Computed values

With GGA-PBEsol, we obtain for Sc2RuCo in P4/mmm an elastic stiffness coefficient c13 of 90.53 GPa, an elastic stiffness coefficient c33 of 248.7 GPa, an elastic stiffness coefficient c44 of 53.86 GPa, an isotropic Poisson ratio (VRH) of 0.305, a polycrystalline longitudinal elastic wave velocity vl of 5.807 km s⁻¹ and a shear sound speed (polycrystalline) of 3.073 km s⁻¹.
With GGA-PBEsol, we obtain for Co3Ni2Rh in #123 an elastic stiffness coefficient c13 of 185.1 GPa, an elastic stiffness coefficient c33 of 321.7 GPa, an elastic stiffness coefficient c44 of 166.3 GPa, a largest local magnetic moment (spin contribution) of 1.730 Bohr magnetons, an isotropic Poisson ratio (VRH) of 0.282 and a polycrystalline longitudinal elastic wave velocity vl of 6.323 km s⁻¹.
With GGA-PBEsol, we obtain for LiTi2C in R3m an elastic stiffness coefficient c13 of 10.81 GPa, an elastic stiffness coefficient c33 of 99.75 GPa, an elastic stiffness coefficient c44 of 10.94 GPa and an isotropic Poisson ratio (VRH) of 0.287.
Calculations on PbLaO2Br in #107 with GGA-PBEsol yield an elastic stiffness coefficient c13 of 17.08 GPa, an elastic stiffness coefficient c33 of 27.46 GPa, an elastic stiffness coefficient c44 of 14.98 GPa, an isotropic Poisson ratio (VRH) of 0.238, a polycrystalline longitudinal elastic wave velocity vl of 2.994 km s⁻¹ and a shear sound speed (polycrystalline) of 1.756 km s⁻¹.
Calculations on Al2CuTi in #123 with GGA-PBEsol yield an elastic stiffness coefficient c13 of 90.18 GPa, an elastic stiffness coefficient c33 of 188.0 GPa, an elastic stiffness coefficient c44 of 102.8 GPa, an isotropic Poisson ratio (VRH) of 0.236, a polycrystalline longitudinal elastic wave velocity vl of 6.964 km s⁻¹ and a shear sound speed (polycrystalline) of 4.094 km s⁻¹.
Calculations on BiK2LiBr6 in #146 with r²SCAN yield an elastic stiffness coefficient c13 of 11.57 GPa, an elastic stiffness coefficient c33 of 18.28 GPa, an elastic stiffness coefficient c44 of 4.99 GPa, an isotropic Poisson ratio (VRH) of 0.367, a polycrystalline longitudinal elastic wave velocity vl of 2.457 km s⁻¹ and a shear sound speed (polycrystalline) of 1.127 km s⁻¹.
Calculations on B4PAs2Sb in #160 with GGA-PBEsol yield an elastic stiffness coefficient c13 of 41.70 GPa, an elastic stiffness coefficient c33 of 330.8 GPa, an elastic stiffness coefficient c44 of 107.3 GPa, an isotropic Poisson ratio (VRH) of 0.159, a theoretical Vickers hardness (Hv, empirical model) of 17.90 GPa and a polycrystalline longitudinal elastic wave velocity vl of 7.574 km s⁻¹.
With GGA-PBEsol, we obtain for GaZnSc2 in #123 an elastic stiffness coefficient c13 of 71.61 GPa, an elastic stiffness coefficient c33 of 113.5 GPa, an elastic stiffness coefficient c44 of 81.77 GPa, an orientationally averaged unscreened plasma frequency of 3.730 eV, a bare in-plane plasma frequency ωp,ab of 3.713 eV and an intraband plasma energy for polarisation parallel to the c axis of 3.763 eV.
With DFT-LDA, we obtain for LaH2Br in #166 an elastic stiffness coefficient c13 of 12.21 GPa, an elastic stiffness coefficient c33 of 43.59 GPa, an elastic stiffness coefficient c44 of 10.98 GPa and an isotropic Poisson ratio (VRH) of 0.256.
With rVV10, we obtain for Sn2HfS6 in #148 an elastic stiffness coefficient c13 of 14.46 GPa, an elastic stiffness coefficient c33 of 33.31 GPa, an elastic stiffness coefficient c44 of 8.88 GPa and an isotropic Poisson ratio (VRH) of 0.272.
Calculations on SnEuSeTe in #166 with r²SCAN yield an elastic stiffness coefficient c13 of 34.11 GPa, an elastic stiffness coefficient c33 of 66.11 GPa, an elastic stiffness coefficient c44 of 38.73 GPa, a largest local magnetic moment (spin contribution) of 6.899 Bohr magnetons, an isotropic Poisson ratio (VRH) of 0.262 and a polycrystalline longitudinal elastic wave velocity vl of 3.506 km s⁻¹.
With GGA-PBEsol, we obtain for GaRu2Hf in #123 an elastic stiffness coefficient c13 of 163.1 GPa, an elastic stiffness coefficient c33 of 337.4 GPa, an elastic stiffness coefficient c44 of 99.58 GPa, an orientationally averaged unscreened plasma frequency of 5.121 eV, a bare in-plane plasma frequency ωp,ab of 4.613 eV and an intraband plasma energy for polarisation parallel to the c axis of 6.010 eV.
Calculations on Ag2GeCdCl6 in #146 with GGA-PBEsol yield an elastic stiffness coefficient c13 of 41.82 GPa, an elastic stiffness coefficient c33 of 53.85 GPa, an elastic stiffness coefficient c44 of 9.96 GPa, an isotropic Poisson ratio (VRH) of 0.411, a polycrystalline longitudinal elastic wave velocity vl of 3.734 km s⁻¹ and a shear sound speed (polycrystalline) of 1.453 km s⁻¹.
Calculations on InLuS2 in #194 with GGA-PBEsol yield an elastic stiffness coefficient c13 of 29.42 GPa, an elastic stiffness coefficient c33 of 107.2 GPa, an elastic stiffness coefficient c44 of 26.58 GPa, an isotropic Poisson ratio (VRH) of 0.253, a polycrystalline longitudinal elastic wave velocity vl of 3.763 km s⁻¹ and a shear sound speed (polycrystalline) of 2.164 km s⁻¹.
Calculations on Cs2TeCl4Br2 in #139 with GGA-PBEsol yield an elastic stiffness coefficient c13 of 7.86 GPa, an elastic stiffness coefficient c33 of 16.44 GPa, an elastic stiffness coefficient c44 of 7.27 GPa, an isotropic Poisson ratio (VRH) of 0.262, a polycrystalline longitudinal elastic wave velocity vl of 2.221 km s⁻¹ and a shear sound speed (polycrystalline) of 1.261 km s⁻¹.
Calculations on AlLiS2 in #164 with GGA-PBEsol yield an elastic stiffness coefficient c13 of 18.22 GPa, an elastic stiffness coefficient c33 of 113.1 GPa, an elastic stiffness coefficient c44 of 29.02 GPa, an isotropic Poisson ratio (VRH) of 0.229, a polycrystalline longitudinal elastic wave velocity vl of 6.890 km s⁻¹ and a shear sound speed (polycrystalline) of 4.085 km s⁻¹.